At the PBEsol level, In substituting for Au in Au [Fm-3m] (6.25% In) (remark: doubtful: the k-mesh, or the interpolation on it, may be too coarse) shows a density of states within about 0.4 eV of the Fermi level of 0.303 states/eV per atom. According to PBEsol, a neutral S vacancy in a sheet of VS2 (36-atom cell) has a density of states within about 0.4 eV of the Fermi level of 0.544 states/eV per atom.